Q: What does r2SCAN + T-matrix and Boltzmann transport give for boron replacing indium (B_In) in rhombohedral IGZO (ZnInGaO₄) [R3m, no. 160] (ordered structure, neutral defect, B relaxed off-site, resembling an interstitial–vacancy pair, defect concentration 1×10²⁰ cm⁻³) (remark: this method missed its lab check; the real, disordered material conducts heat much less well)?
A: The avg. phonon-defect relaxation rate 1/τ_def (f = 0.5 THz) is 0.12 ns⁻¹, the avg. phonon-defect relaxation rate 1/τ_def (f = 1 THz) is 1.8 ns⁻¹, the avg. phonon-defect relaxation rate 1/τ_def (f = 1.5 THz) is 9.8 ns⁻¹, the avg. phonon-defect relaxation rate 1/τ_def (f = 2 THz) is 29 ns⁻¹, the avg. phonon-defect relaxation rate 1/τ_def (f = 3 THz) is 87 ns⁻¹ and the avg. phonon-defect relaxation rate 1/τ_def (f = 4 THz) is 130 ns⁻¹.

Task: estimate the HISS result for a native oxygen interstitial (Oᵢ) in α-quartz silicon(IV) oxide (total magnetic moment 1 μB for q = -1 and 0 μB for q = -2, metastable configuration at q = -1) (remark: from an extrapolated curve; such barriers missed their lab check, and real ones can be far lower).
Answer: classical h⁺ capture barrier (CCD curve crossing, q_initial = -2) 1.63 eV

Q: What does r2SCAN ΔSCF on r2SCAN+rVV10 geometries give for a Hf atom (in C6H16HfN2; bonded to 2 N, and to 3 O of the surface) of the adsorbed product of the step O-H* + O-Hf(NEtMe)3* → (O)2Hf(NEtMe)2* + HNEtMe (earlier: Hf(NEtMe)4 binds at O-H and loses NEtMe as HNEtMe) on hydroxylated monoclinic HfO₂(001) surface (7.6 bridging OH/nm²) (adsorbed at a surface density of 0.95 × 10¹⁴ per cm²) (remark: its lab check passed, but had no case like this; the product may have lower forms; less sure for a transition metal in a compound)?
A: The ΔBE(Hf 4f7/2) vs. the substrate peak is -0.55 eV, the initial-state contribution to the Hf 4f7/2 core-level shift relative to the substrate peak is -0.65 eV and the Hf 4f7/2 final-state shift vs. the substrate line is 0.10 eV.

Q: What does LDA on r2SCAN+rVV10 geometries give for a freestanding TiO₂ thin film with (100) surfaces and 4 cation layers derived from the orthorhombic α-PbO₂-type structure (Pbcn) (indexed with a = 4.5 Å, b = 5.5 Å, c = 4.9 Å, no adsorbates) (remark: not checked against measurements)?
A: The surface energy σ (mean of both faces) is 1.50 J m⁻² and the absolute electrostatic potential energy difference between the vacuum regions on either side of the slab is 0.00 eV.